Calculations on BaRh3Ge2 (P6/mmm) with GGA-PBEsol yield a (ρλ)_c of 9.164 10⁻¹⁶ Ω m², a Poisson's ratio from the Hill-averaged bulk and shear moduli of 0.281, an aggregate compressional wave velocity V_P of 5.101 km s⁻¹, a polycrystalline shear wave velocity of 2.817 km s⁻¹ and an elastic-constant Debye temperature T_D of 357.6 K.